[PET-OMat-S (machine-learned potential)] HfW3N2 [P4mm]: incompressibility = 288 GPa
[optB88-vdW] Zn4O3S [I-42m], +1.6% strain applied along the [110] axis: harmonic average of the effective mass of holes over crystal directions = 0.408 m_0